PBEsol run on Sn3InNb12 (Pmmm, No. 47) finished: shear modulus of elasticity = 31 GPa, tensile modulus = 88 GPa